Formula, Symmetry, System, Theory, Remark, Result
barium magnesium uranium oxide (Ba2MgUO6), #225, "potassium on the barium site (K_Ba), 1 in 8", LDA+SOC, -, substitution energy 3.88 eV
In7GaSe6S2, #6, "phosphorus on the sulfur site (P_S) (site 2 of 2), 1 in 4", SG4, doubtful: it includes the strain energy of another functional's geometry, substitution energy 1.86 eV
Cd3S2Te(1 0 0) slab, #44, 8.5 Å film, r2SCAN+SOC, -, calculated band gap 1.95 eV
manganese cobalt germanide (Mn2Co3Ge), #164, -, PET-OMat-S (machine-learned potential), -, energy of formation -0.20 eV/atom
lithium gold hydride (LiAuH2), #166, "(11-20) surface plane, 11.0 Å film", DFT (LDA), doubtful: it includes the strain energy of another functional's geometry, surface energy 0.53 J/m2
Cr3Si, Pm-3n, -, DFT-HSE06, -, density of states within about 0.4 eV of the Fermi level 0.473 states/eV per atom
HfTi7C2N2, #25, "neutral carbon monovacancy (V_C) (site 1 of 2), 36-atom cell", DFT-r2SCAN, -, density of states within about 0.4 eV of the Fermi level 0.581 states/eV per atom
Sb6S4Se2Te3, #8, "sheet, 1 layer", r2SCAN+rVV10, doubtful: it includes the strain energy of another functional's geometry, energy of formation -0.19 eV/atom
barium indium silicide (Ba5InSi2), #140, "neutral indium monovacancy (V_In), 32-atom cell", DFT-r2SCAN, -, mean outward shift of the defect site's first shell of neighbours 0.031 Å; largest shift of a host atom 0.320 Å
intermetallic HfRhNi2, #123, "neutral rhodium monovacancy (V_Rh), 32-atom cell, from the pure elements", r2SCAN+rVV10, -, defect formation energy 2.46 eV
intermetallic Ti2Ru4PtAl3(11-20) slab, #160, 6.4 Å film, PET-OMat-S (machine-learned potential), -, surface energy 2.28 J/m2
Mo2S2SeTe, #6, "sheet, 4 layers", DFT (LDA), doubtful, ionization energy 4.12 eV